Calculated properties

According to PBEsol on HSE06 geometries, Al on Ga's site next to Ti on Ga's site in beta-Ga2O3 (C2/m) (charge 0, spin 1/2, on the Ga site with 6 O at a mean 2.00 Å and the Ga site with 6 O at a mean 2.00 Å, about C1 symmetry, nucleus: Ti with 6 O at 1.96 to 2.15 Å, part of the defect and with the most spin) (remark: transition-metal guests' couplings missed their lab check; the orbital term is left out, and may be large) has a ⁴⁷Ti anisotropic hyperfine coupling b (A∥ = a + 2b) of 12.2 MHz.

According to DD-PBE0 on HSE06 geometries, Al on Si's site next to Ti on Hf's site in HfSiO4 (I41/amd) (charge +1, spin 1, about C1 symmetry, nucleus: Ti with 8 O at 1.94 to 2.35 Å, part of the defect, 4.49 Å from the atom with the most spin) (remark: transition-metal guests' couplings missed their lab check; the orbital term is left out, and may be large) has a ⁴⁷Ti anisotropic hyperfine coupling b (A∥ = a + 2b) of 0.13 MHz.

At the r²SCAN on HSE06 geometries level, the Ti–F complex (Ti_Si–F_i) in 4H-SiC (4H polytype, charge 0, spin 1/2, on the quasi-cubic site of Si, about Cs symmetry, nucleus: Ti with 1 F at 1.87 Å, 4 C at 1.99 to 2.20 Å and 3 Si at 2.53 to 2.58 Å, part of the defect and with the most spin) (remark: transition-metal guests' couplings missed their lab check; this charge is never the stable one; the orbital term is left out, and may be large; in a test radical the isotropic part was over 25% off the all-electron value) shows a ⁴⁷Ti anisotropic hyperfine coupling b (A∥ = a + 2b) of 9.29 MHz.

According to r²SCAN on HSE06 geometries, the Ti–H complex (Ti_Hf–H_i) in polar orthorhombic HfO2 (#29) (charge 0, spin 1/2, about C1 symmetry, nucleus: Ti with 7 O at 2.08 to 2.34 Å and 1 H at 2.30 Å, part of the defect and with the most spin) (remark: transition-metal guests' couplings missed their lab check; the electron may be partly the host's own; the orbital term is left out, and may be large; in a test radical the isotropic part was over 25% off the all-electron value) has a ⁴⁷Ti anisotropic hyperfine coupling b (A∥ = a + 2b) of 16.4 MHz.

According to PBEsol on HSE06 geometries, F on O's site next to Ti on Hf's site in HfZrO4 (Pc) (polar orthorhombic phase, Hf and Zr in alternate (001) planes, charge 0, spin 1/2, on the O site with 2 Hf and 1 Zr at a mean 2.11 Å, about C1 symmetry, nucleus: Ti with 6 O at 2.02 to 2.43 Å and 1 F at 2.15 Å, part of the defect and with the most spin) (remark: transition-metal guests' couplings missed their lab check; the orbital term is left out, and may be large) has a ⁴⁷Ti anisotropic hyperfine coupling b (A∥ = a + 2b) of 15.3 MHz.

According to PBEsol on HSE06 geometries, Mo incorporated on the Ti sublattice (Mo_Ti) in tetragonal SrTiO3 (charge -1, spin 3/2, about C4h symmetry, nucleus: Ti with 6 O at 1.88 to 1.99 Å, 3.9 Å from the atom with the most spin, mean of 6 alike) (remark: hardly checked against measurements for such a metal; some of the distortion may be the host's own; the orbital term is left out, and may be large) has a ⁴⁷Ti anisotropic hyperfine coupling b (A∥ = a + 2b) of -0.30 MHz.

According to r²SCAN on HSE06 geometries, Ga on Ti's site next to interstitial H in rutile TiO2 (P42/mnm) (charge -1, spin 1/2, about C1 symmetry, nucleus: Ti with 6 O at 1.86 to 2.05 Å, 2.88 Å from the atom with the most spin) (remark: hardly checked against measurements for such a metal; the orbital term is left out, and may be large; in a test radical the isotropic part was over 25% off the all-electron value) has a ⁴⁷Ti anisotropic hyperfine coupling b (A∥ = a + 2b) of -1.44 MHz.

According to DD-PBE0 on HSE06 geometries, the Ti–vacancy complex (Ti_Mg–V_Mg) in MgO (#225) (charge -1, spin 1/2, about Cs symmetry, nucleus: Ti with 6 O at 1.95 to 2.17 Å, part of the defect and with the most spin) (remark: transition-metal guests' couplings missed their lab check; the orbital term is left out, and may be large) has a ⁴⁷Ti anisotropic hyperfine coupling b (A∥ = a + 2b) of 17.9 MHz.